Crystal	Symmetry	System	measured	Theory	Remark	Result
SrCuSi3	I4mm	neutral Sr vacancy, 25-atom cell, from the pure elements	-	r²SCAN	doubtful	defect formation enthalpy ΔHf 3.1 eV
SiO2	R-3	germanium-for-silicon substitution, 1/12 substitution	undoped SiO2 (amorphous): band gap 8.9 eV (approximate)	LDA	-	calculated largest spacing between adjacent energy levels near the Fermi level 5.350 eV; calculated energy gap between occupied and unoccupied states 5.350 eV
Zr8Sn3SiGe4	Cm	-	-	r²SCAN	-	mean nearest-neighbour (NN) distance of silicon for a coordination number of 9 2.767 Å; mean nearest-neighbour (NN) distance of tin for a coordination number of 9 2.917 Å
V3Co	Pm-3n	Ge substituting for V, 1 in 24	-	r²SCAN	-	substitutional energy -0.1 eV
Hf4Cu4Ge2Si2BiSb3	Fmm2	-	-	LDA+SOC	doubtful: it includes the strain energy of another functional's geometry	ΔHf -0.3 eV per atom
MgY6Ru5	C2/m	silver-for-ruthenium substitution (site 3 of 3), 1/10 substitution	-	HSE12s	-	DOS near EF (about ±0.4 eV) 0.435 states/eV per atom
BeCu2Br4	I-42m	(100) slab, film thickness 14.0 Å	-	LDA	-	calculated direct gap Eg,dir 1.968 eV
Zr2VS4Te2	Cm	sheet, 1 layer	-	r²SCAN	doubtful	work function φ 5.7 eV